First-principles data

r2SCAN gives La2Rh2O7 (Fd-3m) a volume dependence of the magnetic moment, ∂ln m/∂ln V of 0.06 and a hydrostatic bulk modulus of 189 GPa.

r2SCAN gives SmScSi (I4/mmm) (remark: 4f moments left out) a volume dependence of the magnetic moment, ∂ln m/∂ln V of 0.12 and a hydrostatic bulk modulus of 74.4 GPa.

r2SCAN gives Fe5CoSi2 (P-4m2) a volume dependence of the magnetic moment, ∂ln m/∂ln V of 1.27 and a hydrostatic bulk modulus of 182 GPa.

r2SCAN gives La5Si4 (P41212) a volume dependence of the magnetic moment, ∂ln m/∂ln V of 1.48 and a hydrostatic bulk modulus of 58.3 GPa.

r2SCAN predicts that ScHfCo4 (F-43m) has a volume dependence of the magnetic moment, ∂ln m/∂ln V of 1.71 and a hydrostatic bulk modulus of 158 GPa.

r2SCAN predicts that Cr3Pd7 (C2/m) has a volume dependence of the magnetic moment, ∂ln m/∂ln V of 0.57 and a hydrostatic bulk modulus of 162 GPa.

r2SCAN predicts that Ba7Ru4O15Br2 (R-3m) has a volume dependence of the magnetic moment, ∂ln m/∂ln V of 0.22 and a hydrostatic bulk modulus of 62.8 GPa.

r2SCAN+rVV10 predicts that Nb3VS8 (R-3m) has a volume dependence of the magnetic moment, ∂ln m/∂ln V of 0.58 and a hydrostatic bulk modulus of 35.3 GPa.

r2SCAN predicts that CaCoAs2 (P4/nmm) has a volume dependence of the magnetic moment, ∂ln m/∂ln V of 2.31 and a hydrostatic bulk modulus of 69.2 GPa.

r2SCAN predicts that EuNiGe (P21/c) has a volume dependence of the magnetic moment, ∂ln m/∂ln V of 0.01 and a hydrostatic bulk modulus of 60.6 GPa.

r2SCAN predicts that KO2 (potassium superoxide) (Immm) has a volume dependence of the magnetic moment, ∂ln m/∂ln V of 0.05 and a hydrostatic bulk modulus of 26.9 GPa.

r2SCAN predicts that Tm2Co2Al (Immm) (remark: 4f moments left out) has a volume dependence of the magnetic moment, ∂ln m/∂ln V of 3.57 and a hydrostatic bulk modulus of 91.0 GPa.

r2SCAN gives Sc3FeRu4 (P4/mmm) a volume dependence of the magnetic moment, ∂ln m/∂ln V of 0.98 and a hydrostatic bulk modulus of 163 GPa.

r2SCAN predicts that Ni5Pt4Cu (C2/m) has a volume dependence of the magnetic moment, ∂ln m/∂ln V of 1.07 and a hydrostatic bulk modulus of 218 GPa.

r2SCAN predicts that La5Y2In4 (P2/m) has a volume dependence of the magnetic moment, ∂ln m/∂ln V of 2.39 and a hydrostatic bulk modulus of 43.5 GPa.

r2SCAN gives FeCoAl2 (P4/mmm) a volume dependence of the magnetic moment, ∂ln m/∂ln V of 3.90 and a hydrostatic bulk modulus of 130 GPa.

r2SCAN predicts that Ti3Co4As4 (Pm) has a volume dependence of the magnetic moment, ∂ln m/∂ln V of 3.29 and a hydrostatic bulk modulus of 145 GPa.

r2SCAN gives FeNiPd6 (P4/mmm) a volume dependence of the magnetic moment, ∂ln m/∂ln V of 0.41 and a hydrostatic bulk modulus of 178 GPa.

r2SCAN gives YZrSn (P4/nmm) a volume dependence of the magnetic moment, ∂ln m/∂ln V of 0.25 and a hydrostatic bulk modulus of 78.3 GPa.

r2SCAN gives ordered Ba3Mg0.5Zn0.5 (I4/mmm) a volume dependence of the magnetic moment, ∂ln m/∂ln V of 0.33 and a hydrostatic bulk modulus of 11.1 GPa.

r2SCAN+rVV10 predicts that CrSbSe4 (C2/m) has a volume dependence of the magnetic moment, ∂ln m/∂ln V of 0.33 and a hydrostatic bulk modulus of 31.5 GPa.

r2SCAN gives NiCu2 (P-3m1) a volume dependence of the magnetic moment, ∂ln m/∂ln V of 3.97 and a hydrostatic bulk modulus of 182 GPa.

r2SCAN gives Y3CoAg (P-1) a volume dependence of the magnetic moment, ∂ln m/∂ln V of 1.56 and a hydrostatic bulk modulus of 53.7 GPa.

r2SCAN predicts that Ti3Ag2 (I4/mmm) has a volume dependence of the magnetic moment, ∂ln m/∂ln V of 1.45 and a hydrostatic bulk modulus of 117 GPa.

r2SCAN gives WFeP2 (P63/mmc) a volume dependence of the magnetic moment, ∂ln m/∂ln V of 1.75 and a hydrostatic bulk modulus of 193 GPa.

r2SCAN gives MnGa3 (P42/mnm) a volume dependence of the magnetic moment, ∂ln m/∂ln V of 2.67 and a hydrostatic bulk modulus of 80.3 GPa.

r2SCAN predicts that Ca5Ge2P (I4/mcm) has a volume dependence of the magnetic moment, ∂ln m/∂ln V of -0.13 and a hydrostatic bulk modulus of 43.9 GPa.

r2SCAN predicts that Y4PtIn3 (P4/mmm) has a volume dependence of the magnetic moment, ∂ln m/∂ln V of 1.73 and a hydrostatic bulk modulus of 69.8 GPa.

r2SCAN gives V5Ru6Si (P2/m) a volume dependence of the magnetic moment, ∂ln m/∂ln V of 2.96 and a hydrostatic bulk modulus of 267 GPa.

r2SCAN predicts that Lu2Co7 (R-3m) has a volume dependence of the magnetic moment, ∂ln m/∂ln V of 0.81 and a hydrostatic bulk modulus of 139 GPa.

r2SCAN gives FeNi5 (C2/m) a volume dependence of the magnetic moment, ∂ln m/∂ln V of 0.63 and a hydrostatic bulk modulus of 211 GPa.

r2SCAN predicts that YCo3GeB (P6/mmm) has a volume dependence of the magnetic moment, ∂ln m/∂ln V of 7.37 and a hydrostatic bulk modulus of 182 GPa.